{"compound": "Ti₃Cu₃SiGe₂", "space_group": "P-62m, No. 189", "method": "DFT-PBEsol", "DOS near EF (about ±0.2 eV) [states/eV per atom]": 0.749, "polycrystalline shear modulus in the Voigt-Reuss-Hill approximation [GPa]": 91.84, "isotropic Young's modulus in the Voigt–Reuss–Hill (VRH) scheme [GPa]": 229.9, "elastic constant C11 [GPa]": 260.0, "elastic constant C12 [GPa]": 89.76, "elastic constant C13 [GPa]": 112.7}
{"compound": "r-boron monosulfide", "method": "DFT (LDA)", "structural energy difference relative to the R3m form [meV atom⁻¹]": -4.93}
{"compound": "Pd₅Cd", "space_group": "P2/m, No. 10", "method": "DFT-HSE06", "mean atomic volume [Å³ per atom]": 15.6}
{"compound": "ScHf₄Ti", "space_group": "Amm2, No. 38", "system": "under biaxial strain of -1.2% in the (100) plane", "method": "optB86b-vdW", "DOS near EF (about ±0.2 eV) [states/eV per atom]": 0.760}
{"compound": "Zr₃SiC", "space_group": "Pm-3m, No. 221", "method": "DFT-PBEsol", "density ρ [g/cm^3]": 5.990, "⟨dNN⟩ [Å]": 2.399, "lattice parameter along the a axis [Å]": 4.431, "average nearest-neighbor distance at the 2-coordinate Zr site [Å]": 2.215}
{"compound": "SrPbO3", "space_group": "I4/mcm", "method": "SCAN", "electron band mass [m_0]": 0.24}
{"compound": "BeCdZn₂Se₄", "space_group": "R3m, No. 160", "system": "with the lattice vectors of BeCdZn₂S₄", "method": "DFT-HSE06", "calculated Eg^dir [eV]": 2.523}
{"compound": "MgAu₂SiTe₄", "space_group": "I-42m, No. 121", "method": "optB88-vdW", "mean atomic volume [Å³ per atom]": 31.7}
{"compound": "Mg₂PbSiAs₄", "space_group": "I-4, No. 82", "method": "PET-OMat-S (machine-learned potential)", "lowest optical phonon frequency at Γ (imaginary shown as negative) [cm-1]": 59.67}
{"compound": "Mg3Cu2In", "space_group": "P4/mmm", "method": "OFR2", "enthalpy of formation [eV atom⁻¹]": -0.07}
{"compound": "LaH₂I", "space_group": "R-3m, No. 166", "method": "vdW-DF-cx", "calculated band gap [eV]": 2.04}
{"compound": "Sr3Ca3PbS8", "space_group": "R-3m", "method": "r2SCAN+rVV10", "remark": "doubtful", "hole eff. mass (directional harmonic avg.) [m_0]": 0.526}
{"compound": "RbAgH₂Cl₄", "space_group": "I222, No. 23", "method": "DFT-PBEsol", "enthalpy of formation [eV atom⁻¹]": -0.92}
{"compound": "HfPb₂GeO₈", "space_group": "Pmmm, No. 47", "method": "DFT-r2SCAN", "enthalpy of formation [eV atom⁻¹]": -1.79}
{"compound": "LaSc₂Cu", "space_group": "P4mm, No. 99", "method": "SevenNet-l3i5 (machine-learned potential)", "polycrystalline shear modulus in the Voigt-Reuss-Hill approximation [GPa]": 17.95, "isotropic Young's modulus in the Voigt–Reuss–Hill (VRH) scheme [GPa]": 47.64, "elastic constant C11 [GPa]": 72.38, "elastic constant C12 [GPa]": 25.47, "elastic constant C13 [GPa]": 37.08, "elastic constant C33 [GPa]": 68.75}
{"compound": "InAlN₂", "space_group": "P3m1, No. 156", "method": "DFT-PBEsol", "calculated Eg^dir [eV]": 0.932, "experiment": "Al0.5In0.5N (alloy, wurtzite, P63mc): optical gap 2.56 eV (film, sputtered on sapphire, degenerate n-type 10^20-10^21 cm-3, Burstein-Moss shifted)"}
{"compound": "Sr9PN5", "space_group": "Cm", "method": "PBE0", "calculated band gap [eV]": 1.75}
{"compound": "PbGeTe₃", "space_group": "P-31m, No. 162", "method": "rVV10", "enthalpy of formation [eV atom⁻¹]": -0.13}
{"compound": "Ir₂GaAl", "space_group": "P4/mmm, No. 123", "method": "PET-OMAD-S (machine-learned potential)", "elastic constant C44 [GPa]": 107.8, "Poisson's ratio (Hill)": 0.325, "polycrystalline longitudinal sound velocity [km s⁻¹]": 4.832, "polycrystalline transverse sound velocity [km s⁻¹]": 2.462, "Debye temperature from elastic constants [K]": 344.6}
{"compound": "CaCuAl", "space_group": "P-6m2, No. 187", "method": "DFT-PBEsol", "K0 [GPa]": 51}
{"compound": "VGe₃S₈", "space_group": "Immm, No. 71", "method": "DFT-PBEsol", "remark": "not the ground state; doubtful", "mean atomic volume [Å³ per atom]": 18.9}
{"compound": "Pb3ZnSTe2Se", "space_group": "Pm", "method": "HSE03", "mean atomic volume [Å³ per atom]": 31.4}
{"compound": "Ca₈Pd₃Au", "space_group": "P422, No. 89", "method": "MACE-MPA-0 (machine-learned potential)", "polycrystalline shear modulus in the Voigt-Reuss-Hill approximation [GPa]": 16.24, "isotropic Young's modulus in the Voigt–Reuss–Hill (VRH) scheme [GPa]": 41.89, "elastic constant C11 [GPa]": 62.52, "elastic constant C12 [GPa]": 23.43, "elastic constant C13 [GPa]": 20.83, "elastic constant C33 [GPa]": 46.59}
{"compound": "Sc₂HfN₃", "space_group": "Immm, No. 71", "method": "DFT-HSE06", "mean atomic volume [Å³ per atom]": 11.3}
{"compound": "Ca₃Mg₃N₄", "space_group": "C2, No. 5", "method": "DFT-r2SCAN", "density ρ [g/cm^3]": 2.739, "⟨dNN⟩ [Å]": 2.159, "lattice parameter along the a axis [Å]": 9.997, "lattice constant b [Å]": 5.841, "lattice constant c [Å]": 6.212, "conventional-cell β [deg]": 123.6}
{"compound": "Nb3WO6", "space_group": "R3", "method": "DFT (LDA)", "DOS near EF (about ±0.4 eV) [states/eV per atom]": 0.623}
{"compound": "bcc SF6", "space_group": "Im-3m", "method": "rev-vdW-DF2", "lowest optical phonon frequency at Γ (imaginary shown as negative) [cm-1]": -40.19}
{"compound": "Ca₂ReNi₂", "space_group": "C2/m, No. 12", "method": "DFT-PBEsol", "K0 [GPa]": 89}
{"compound": "TaZr₂Mn", "space_group": "Immm, No. 71", "system": "with the lattice vectors of TaNb₂Mn", "method": "DFT-r2SCAN", "⟨dNN⟩ [Å]": 2.630, "average nearest-neighbor distance at the 14-coordinate Zr site [Å]": 2.953}
{"compound": "Naples yellow", "space_group": "Imma, No. 74", "method": "DFT-PBEsol", "enthalpy of formation [eV atom⁻¹]": -1.39}
{"compound": "WMnCoGa", "space_group": "I4/mmm, No. 139", "method": "SG4", "DOS near EF (about ±0.4 eV) [states/eV per atom]": 0.820}
{"compound": "MgPd₂Ga", "space_group": "P4/mmm, No. 123", "method": "DFT-PBEsol", "remark": "without LO-TO splitting", "highest phonon wavenumber at q = 0 (without LO–TO splitting) [cm-1]": 275}